GGA-PBEsol gives ScGa4N5 in I-4m2 a hole effective mass (harmonic mean over directions) of 0.728 m_e, an isotropic shear modulus μ (Hill approximation) of 74.63 GPa, a modulus of elasticity (Hill average) of 196.3 GPa, a stiffness matrix element C11 of 328.6 GPa and a stiffness matrix element C12 of 59.76 GPa.

GGA-PBEsol predicts that Cs2PbSeSO8 in R3m has a hole effective mass (harmonic mean over directions) of 3.119 m_e and a largest normal-mode wavenumber at the simulation cell's Brillouin-zone center of 1113 cm⁻¹.